| Compound | Space group | Case | Method | Remark | Energy of formation [eV] |
|---|---|---|---|---|---|
| Cu2PtC6N8H6 | P-3m1, trigonal | neutral antisite carbon on the copper sublattice, relative to the pure elements, supercell of 69 atoms | r2SCAN+D3(BJ) | - | 8.43 |
| Zr5AgSn3 | P6_3/mcm, hexagonal | neutral vacant silver site, relative to the pure elements, supercell of 36 atoms | r²SCAN | - | 0.29 |
| Sn3Ge5Si4 | Cm, monoclinic | neutral vacant silicon site (next to 3 Ge and 1 Si), relative to the pure elements, supercell of 36 atoms | GGA-PBEsol | doubtful | 0.92 |
| Zr4NbCN4 | R3m, rhombohedral | neutral vacant zirconium site (site 4 of 4), relative to the pure elements, supercell of 30 atoms | PET-MAD-S 1.6 (machine-learned potential) | - | 5.20 |
| RhCu2Zn5 | C2/m | neutral Zn vacancy (next to 4 Rh and 8 Zn), 32-atom cell, from the pure elements | MACE-MPA-0 (machine-learned potential) | - | 0.88 |
| In3AlP2Sb2 | Fmm2 | neutral Sb interstitial, 32-atom cell, from the pure elements | GGA-PBEsol | - | 2.52 |
| ZrSe2Br2 | C2/m, monoclinic | neutral vacant selenium site (site 2 of 2), relative to the pure elements, supercell of 30 atoms | vdW-DF | doubtful: it includes the strain energy of another functional's geometry | -0.11 |
| MgZn7O8 | C2, monoclinic | neutral vacant zinc site (site 3 of 4), relative to the pure elements, supercell of 32 atoms | r²SCAN | - | 6.18 |
| AuAg15In4 | P4/mmm | neutral Au-on-In antisite (site 1 of 2), 40-atom cell, from the pure elements | r²SCAN | - | -0.11 |
| Li2MgGeTe4 | I-4 | neutral Cu interstitial, 32-atom cell, from the pure elements | MACE-MPA-0 (machine-learned potential) | - | 0.26 |
| Ta2NbN3 | P6_3/mmc, hexagonal | neutral vacant tantalum site, relative to the pure elements, supercell of 48 atoms | r²SCAN | - | 2.58 |
| TiPtS4 | P-3m1 | neutral S-on-Pt antisite, 36-atom cell, from the pure elements | r2SCAN+D3(BJ) | - | 2.61 |
| YbRu2Ge2 | I4/mmm, tetragonal | neutral vacant germanium site, relative to the pure elements, supercell of 25 atoms | GGA-PBEsol | - | 3.57 |
| BaO6Br2 | C2/c, monoclinic | neutral vacant bromine site, relative to the pure elements, supercell of 36 atoms | mBEEF | doubtful: it includes the strain energy of another functional's geometry | 1.26 |
| V2Se3 | C2/m, monoclinic | neutral vacant vanadium site (7-fold site), 30-atom supercell, V-rich conditions | rVV10 | - | 2.29 |
| CaZn | Cmcm, orthorhombic | neutral hydrogen interstitial, 24-atom supercell, Ca-rich conditions | r2SCAN+D4 | - | -0.46 |